Computed values

bare NiAl(110), surface Ni atom (bonded to 6 Al and 4 Ni, and to Ga of the adsorbate; 0.2 Å below the adsorbate-free surface's top heavy atom) beside intact adsorbed GaEt3, coverage 1.08 per nm²
functional: r2SCAN ΔSCF on r2SCAN+rVV10 geometries
remark: its lab check passed, but had no case like this; at best metastable, as a reacted form is lower
Ni 2p3/2 core-electron binding energy (CEBE) from EF on a scale anchored to one measured line: 852.88 eV
ΔEB(Ni 2p3/2) relative to the substrate line: 0.01 eV
initial-state term of ΔEB(Ni 2p3/2) relative to the substrate line: -0.01 eV
Ni 2p3/2 XPS shift due to final-state effects, measured from the substrate's own peak: 0.02 eV

the reaction TiCpN* + H* → TiN* + CpH* on N/Ti-terminated TiN(100)
functional: rev-vdW-DF2
remark: this method puts whole depositions too far uphill
reaction energy E_rxn, non-interacting separate adsorbates: 1.74 eV